{"formula": "trigonal ordered Sn₀.₀₆₂₅Ge₀.₅₆₂₅Si₀.₃₇₅", "sg": "P3m1, trigonal", "xc": "DFT (PBE)", "formation energy [eV/atom]": 0.06}
{"formula": "Sr2SnNbO6", "sg": "P4/mmm", "xc": "optB88-vdW", "remark": "doubtful: it includes the strain energy of another functional's geometry", "formation energy [eV/atom]": -2.77}